DFT results

ScNbAs2Cl2 (P-6m2, #187) / PBE+D3(BJ) / volume: 19.9 A^3/atom
Al3PAs2 (P3m1, #156), -1.2% biaxial strain in the (0001) plane / GFN1-xTB (tight binding) / volume: 21.2 A^3/atom